baddeleyite-type HfO$_{2}$, Ru dopant on a Hf site (RuHf), charge 0, spin 1, about C1 symmetry, nucleus: O with 1 Ru at 2.11 Å and 3 Hf at 2.15 to 2.27 Å, 2.11 Å from the atom with the most spin
functional: HSE06
smallest-magnitude principal value of the ¹⁷O hyperfine tensor: -1.64 MHz
¹⁷O principal hyperfine coupling constant (middle by magnitude): -7.06 MHz
oxygen-17 hyperfine interaction tensor eigenvalue farthest from zero: -10.7 MHz
core-polarisation term of the isotropic ¹⁷O HFCC: 2.55 MHz

α-quartz SiO2 (P3221), Al on Si's site next to a vacancy of O, charge 0, spin 1/2, about C1 symmetry, nucleus: O with 2 Si at 1.61 to 1.63 Å, 1.61 Å from the atom with the most spin
functional: HSE06
remark: this charge is never the stable one
smallest-magnitude principal value of the ¹⁷O hyperfine tensor: -59.2 MHz
¹⁷O principal hyperfine coupling constant (middle by magnitude): -59.9 MHz
oxygen-17 hyperfine interaction tensor eigenvalue farthest from zero: -77.4 MHz
core-polarisation term of the isotropic ¹⁷O HFCC: 3.32 MHz

corundum (Al$_{2}$O$_{3}$), Si dopant on an Al site neighboring a vacant Al site (SiAl–VAl), charge -1, spin 1/2, about C1 symmetry, nucleus: O with 4 Al at 1.86 to 2.01 Å, 2.5 Å from the atom with the most spin
functional: HSE06
smallest-magnitude principal value of the ¹⁷O hyperfine tensor: 2.02 MHz
¹⁷O principal hyperfine coupling constant (middle by magnitude): 2.09 MHz
oxygen-17 hyperfine interaction tensor eigenvalue farthest from zero: -51.3 MHz
core-polarisation term of the isotropic ¹⁷O HFCC: 14.6 MHz

InGaZnO4 (P2/m), Si on Ga's site next to interstitial F, Ga and Zn ordered in rows, charge +1, spin 1/2, about C1 symmetry, nucleus: O with 1 Ga at 1.87 Å and 2 Zn at 1.96 to 2.05 Å, 2.25 Å from the atom with the most spin
functional: HSE06
remark: a lower, rearranged state exists
smallest-magnitude principal value of the ¹⁷O hyperfine tensor: -23.9 MHz
¹⁷O principal hyperfine coupling constant (middle by magnitude): -24.3 MHz
oxygen-17 hyperfine interaction tensor eigenvalue farthest from zero: -185 MHz
core-polarisation term of the isotropic ¹⁷O HFCC: 45.9 MHz